## AuGaSn [Cmc21]
hybrid DFT (HSE06) results
theoretical Eg: 0.00 eV

## Tc(SeO3)2 [P21/c]
hybrid DFT (HSE06) results
theoretical Eg: 3.04 eV